DFT results

| Crystal | Space group | Case | experimental value | Functional | Result |
|---|---|---|---|---|---|
| LiPdGa2 | Fm-3m | pressurized to 10 GPa | - | r2SCAN meta-GGA | softest optical mode frequency at q = 0 (negative if unstable) 174.9 cm^-1 |
| α-germanium telluride | - | +2% (0001) biaxial strain | - | DFT (PBEsol) | softest optical mode frequency at q = 0 (negative if unstable) 38.82 cm^-1 |
| ordered Ge0.5Si0.5O2 | Cmmm | - | - | DFT (PBE) | softest optical mode frequency at q = 0 (negative if unstable) 180.2 cm^-1 |
| L12 AuCu3 | - | uniaxial [001] strain of +2% | - | EAM (force field) | softest optical mode frequency at q = 0 (negative if unstable) 117.1 cm^-1 |
| InGa2P2Sb | Imm2 | - | - | PET-OMat-S (machine-learned potential) | softest optical mode frequency at q = 0 (negative if unstable) 52.94 cm^-1 |
| calcite-type sodium nitrate | - | -2.4% (0001) biaxial strain | unstrained NaNO3 (calcite type, R-3c): size of the birefringence 0.25 (single crystal, optically negative); unstrained NaNO3 (nitratine, R-3c): refractive index 1.5 (at 589 nm, mean refractive index) | DFT (PBEsol) | softest optical mode frequency at q = 0 (negative if unstable) 55.52 cm^-1; direction-averaged optical dielectric constant 2.293; n_avg (long-wavelength limit, mean over directions) 1.514; birefringence Δn (n_e − n_o) -0.231 |
| ordered Ge0.5Sn2.5N4 | I-4 | - | - | PET-OMat-S (machine-learned potential) | softest optical mode frequency at q = 0 (negative if unstable) 79.41 cm^-1 |
| ordered AlP0.5As0.25Sb0.25 | Cm | - | - | GFN1-xTB (tight binding) | softest optical mode frequency at q = 0 (negative if unstable) 13.28 cm^-1 |
| CaMg2Sb2 | P-3m1 | - | - | DFT (PBEsol) | softest optical mode frequency at q = 0 (negative if unstable) 77.94 cm^-1; direction-averaged optical dielectric constant 10.69; n_avg (long-wavelength limit, mean over directions) 3.270 |
| BaSnRu2O6 | P4/mmm | - | - | SevenNet-l3i5 (machine-learned potential) | softest optical mode frequency at q = 0 (negative if unstable) -56.86 cm^-1 |
| CoNi3Cu2Sn6 | P-3m1 | - | - | MACE-MPA-0 (machine-learned potential) | softest optical mode frequency at q = 0 (negative if unstable) 50.04 cm^-1 |
| ordered In0.5Al0.5P0.5As0.5 | P3m1 | - | - | SevenNet-0+D3(BJ) (machine-learned potential) | softest optical mode frequency at q = 0 (negative if unstable) 64.13 cm^-1 |
| gallium vanadate (GaVO4) | Cmmm | - | - | DFT (PBEsol) | softest optical mode frequency at q = 0 (negative if unstable) -370.7 cm^-1 |
| titanium orthosilicate (TiSiO4) | F-43m | pressurized to 5 GPa | - | PET-OMat-S (machine-learned potential) | softest optical mode frequency at q = 0 (negative if unstable) -113.0 cm^-1 |
| ordered Hg0.5Zn0.5S | R3m | - | - | PET-MAD-S 1.6+D3(BJ) (machine-learned potential) | softest optical mode frequency at q = 0 (negative if unstable) 31.83 cm^-1 |
| perovskite magnesium metagermanate | - | +0.5% (001) biaxial strain | unstrained MgGeO3 (phase not stated): refractive index 1.759 (at 589 nm, greatest principal value) | DFT (PBEsol) | softest optical mode frequency at q = 0 (negative if unstable) -57.20 cm^-1; direction-averaged optical dielectric constant 4.054; n_avg (long-wavelength limit, mean over directions) 2.014 |
| ScAl3O6 | P-3m1 | -2% biaxial strain in the (0001) plane | - | DFT (PBEsol) | softest optical mode frequency at q = 0 (negative if unstable) 137.6 cm^-1; direction-averaged optical dielectric constant 3.670; n_avg (long-wavelength limit, mean over directions) 1.916; birefringence Δn (n_e − n_o) -0.073 |
| Ge7C | P3m1 | - | - | PET-OMAD-S (machine-learned potential) | softest optical mode frequency at q = 0 (negative if unstable) 47.31 cm^-1 |
| MgSnAs2 | Ima2 | - | - | MACE-MPA-0 (machine-learned potential) | softest optical mode frequency at q = 0 (negative if unstable) -86.37 cm^-1 |
| NbW2C3 | P63/mmc | - | - | PET-OMat-S (machine-learned potential) | softest optical mode frequency at q = 0 (negative if unstable) 75.03 cm^-1 |
| Mg2SiO4 | Fd-3m | - | - | MACE-MPA-0 (machine-learned potential) | softest optical mode frequency at q = 0 (negative if unstable) 191.5 cm^-1 |
| zirconium disulfide (ZrS2) | - | nanosheet, biaxial strain ε_∥ = -1% | - | SevenNet-0+D3(BJ) (machine-learned potential) | softest optical mode frequency at q = 0 (negative if unstable) 171.4 cm^-1 |
| Fe2NiB3 | Cmcm | - | - | MACE-MPA-0 (machine-learned potential) | softest optical mode frequency at q = 0 (negative if unstable) 145.5 cm^-1 |
| CdZnO2 | P3m1 | at 20 GPa | - | DFT (PBEsol) | softest optical mode frequency at q = 0 (negative if unstable) -36.93 cm^-1 |